InGaZnO4 (amorphous, low density, 5.24 g/cm³), In atom (with a share of the trapped electrons; neighbours O at 2.19, 2.22, 2.25 and 2.42 Å; nearest metal In at 2.93 Å; 1.65 Å from the defect) at an O vacancy (charge 0; the missing O was bonded to 2 In and 1 Zn; nearest metals In at 1.6 Å, In at 1.7 Å, Zn at 2.2 Å, Ga at 3.2 Å and Zn at 3.3 Å); LAK ΔSCF on r2SCAN geometries (remark: not checked against measurements; a learned potential made the glass); core-level In 3d binding-energy shift (relative to its element's mean in the defect-free film) 0.13 eV